We ran r2SCAN+rVV10 on Te2S3 [P3221] and found that its theoretical density is 4.17 g/cm³, its energy above the convex hull of competing phases is 39 meV per atom and its cohesive energy per atom is 2.81 eV atom⁻¹.
We ran DFT (r2SCAN) on Y4BiO4I [Cmmm] and found that its theoretical density is 6.34 g/cm³, its energy above the convex hull of competing phases is 12 meV per atom and its cohesive energy per atom is 6.19 eV atom⁻¹.
When AlNi$_2$W [P$\bar{1}$, triclinic] is calculated with DFT (r2SCAN), the theoretical density is 10.86 g/cm³, the energy above the convex hull of competing phases is 79 meV per atom and the DOS at the Fermi level is 0.46 per eV per atom.
We ran DFT (r2SCAN) on Ga$_6$Ni$_5$ [Immm, orthorhombic] and found that its theoretical density is 8.51 g/cm³, its cohesive energy per atom is 4.03 eV atom⁻¹ and its DOS at the Fermi level is 0.398 per eV per atom.
We ran r2SCAN+rVV10 on cobaltous sulfide [P6$_3$mc, hexagonal] and found that its theoretical density is 4.28 g/cm³ and its cohesive energy per atom is 4.50 eV atom⁻¹. As measured, CoS (P63/mmc) has a density of 5.95 g/cm³ and a cohesive energy of 805 kJ/mol (heats of formation).
We ran DFT (r2SCAN) on GeIr$_6$ [Pmc2$_1$, orthorhombic] and found that its theoretical density is 19.67 g/cm³, its energy above the convex hull of competing phases is 47 meV per atom, its cohesive energy per atom is 6.71 eV atom⁻¹ and its DOS at the Fermi level is 0.75 per eV per atom.
When LiMnF4 [C2/m] is calculated with r2SCAN+U, the theoretical density is 3.54 g/cm³ and the energy above the convex hull of competing phases is 6 meV per atom.
When Sn(OH)Br [R-3] is calculated with r2SCAN+rVV10, the theoretical density is 3.77 g/cm³, the energy above the convex hull of competing phases is 53 meV per atom and the cohesive energy per atom is 3.57 eV atom⁻¹.
When InNb3O6 [P6322] is calculated with DFT (r2SCAN), the theoretical density is 6.55 g/cm³, the energy above the convex hull of competing phases is 119 meV per atom and the cohesive energy per atom is 6.27 eV atom⁻¹.
When CrF$_8$Ti [P$\bar{1}$, triclinic] is calculated with r2SCAN+U+rVV10, the theoretical density is 3.27 g/cm³ and the energy above the convex hull of competing phases is 9 meV per atom.
When Zr2PtSb4 [P21/m] is calculated with r2SCAN+rVV10, the theoretical density is 8.97 g/cm³, the energy above the convex hull of competing phases is 173 meV per atom, the cohesive energy per atom is 4.76 eV atom⁻¹ and the DOS at the Fermi level is 0.40 per eV per atom.
When Cr$_2$FePdPt$_9$Te$_{20}$ [P3m1, trigonal] is calculated with DFT (r2SCAN), the theoretical density is 9.02 g/cm³, the energy above the convex hull of competing phases is 61 meV per atom, the cohesive energy per atom is 3.77 eV atom⁻¹ and the DOS at the Fermi level is 0.37 per eV per atom.
When Fe$_2$Ga$_6$La [P4/mmm, tetragonal] is calculated with DFT (r2SCAN), the theoretical density is 7.31 g/cm³, the cohesive energy per atom is 3.61 eV atom⁻¹ and the DOS at the Fermi level is 0.353 per eV per atom.
We ran r2SCAN+rVV10 on PbPuTe$_2$ [R$\bar{3}$m, rhombohedral] and found that its theoretical density is 8.71 g/cm³, its energy above the convex hull of competing phases is 113 meV per atom, its cohesive energy per atom is 3.87 eV atom⁻¹ and its DOS at the Fermi level is 0.30 per eV per atom.
We ran DFT (r2SCAN) on Sr4ScO5 [P-3m1] and found that its theoretical density is 5.09 g/cm³, its energy above the convex hull of competing phases is 148 meV per atom, its cohesive energy per atom is 5.46 eV atom⁻¹ and its DOS at the Fermi level is 0.20 per eV per atom.
We ran r2SCAN+D4 on TeO2 [P21/c] and found that its theoretical density is 6.68 g/cm³, its energy above the convex hull of competing phases is 367 meV per atom and its DOS at the Fermi level is 0.20 per eV per atom. As measured, TeO2 (paratellurite, P41212) has a density of 6.019 g/cm³ (single crystal).